Task: estimate the r2SCAN meta-GGA result for the metal with the most spin at an O vacancy holding one H (charge 0; with one electron trapped on metals) in a-InGaZnO4 (low density, 5.24 g/cc) (remark: not checked against measurements; a learned potential made the glass; this method's Ga and In couplings were 30 to 70% too small in two measured radicals; the isotropic part lacks core polarization; such forms are almost never the stable ones; some sites may ionize in a larger cell; some sites have a separate and much higher structure than the next lower charge's).
Answer: mean ¹¹⁵In Fermi-contact coupling over 16 sites that are In 5145 MHz, ¹¹⁵In isotropic hyperfine parameter a_iso (lower end of the range over 16 sites where that metal is In) 2695 MHz, ¹¹⁵In isotropic hyperfine constant A_iso (highest of the 16 sites at which that atom is In) 7109 MHz, spread (1σ) of the ¹¹⁵In Fermi contact coupling constant over 16 sites where that is In 1482 MHz, isotropic ¹¹⁵In hyperfine coupling, mean over the 7 sites where it's bonded to 3 O 5964 MHz and isotropic ¹¹⁵In hyperfine coupling, mean over the 9 sites where it's bonded to 4 O 4508 MHz